DFT results

- SiH3SiH2 adsorbed on the CH2CHCH2-precovered Si-terminated NiSi2(111) surface (5.2 CH2CHCH2/nm²), periodic surface cell of 1.15 square nanometres: rev-vdW-DF2 (remark: this method missed its lab check on clean surfaces; the surface itself rearranges; the layer rearranges into a higher form than its reference, and a lower one may exist; the layer has a lower arrangement that the search missed; the search may have missed a lower arrangement of the layer) formation energy ΔEf with respect to gaseous SiH4 and H2 0.11 eV, adsorption energy difference from the bare surface (positive if weaker) 0.83 eV